First-principles data

Q: What does HSE06 hybrid DFT give for an O vacancy near the interface of SiO2 on Si(110) (5.5 Å into the amorphous SiO2 from interface 2, at a site bonded to 2 Si) (remark: one site in one model; one charge is only metastable; not converged with the cell's size; this method missed its lab check)?
A: The ε(+2/0) − E_VBM, a-SiO2 is 2.74 eV and the Ec − E(+2/0), amorphous SiO2 is 4.73 eV.

Task: estimate the HSE06 hybrid DFT result for a Si vacancy close to the SiO2/4H-SiC interface, SiO2 covering both polar faces of the 4H-SiC (6.4 Å deep in 4H-SiC from interface 2, SiO2 on the (000-1) C face, 4-fold C-coordinated site) (remark: one site in one model; the defect moves or rebonds away from this site; this method missed its lab check).
Answer: ε(+1/-1) − E_VBM, a-SiO2 4.55 eV and Ec − E(+1/-1), amorphous SiO2 2.92 eV

Task: estimate the HSE06 hybrid DFT result for interstitial H near the monoclinic HfO2(001)/amorphous SiO2 interface (distance to interface 2 = 0.5 Å, in a-SiO2, CN(O) = 1 at q = +1, CN(Hf) = 2 at q = -1) (remark: one site in one model; a metastable level; the H stays a proton, with its electrons on the stack's own atoms; this method missed its lab check).
Answer: ε(0/-1) − E_VBM, a-SiO2 3.95 eV and Ec − E(0/-1), amorphous SiO2 3.52 eV